First-principles data

crystal  space group  system  theory  result
ordered LiBa₀.₅Ca₀.₅P  P3̄m1, No. 164  (112̄0)-oriented surface, 6.6 Å thin film  DFT-r2SCAN  specific surface energy 0.8 J/m2
VMoSi  P-62m  (10-10) surface, 11.5 Å film  DFT-r2SCAN  work function Φ 4.6 eV
ordered Mg₁.₅Zn₁.₅Se₂O  R32, No. 155  -  PBEsol+D3  volume 19 Å³/atom
Cu2Ge  P4/nmm  neutral Cu vacancy (12-fold site), 24-atom cell, Cu-rich  r2SCAN+D3(BJ)-ATM  formation energy 0.7 eV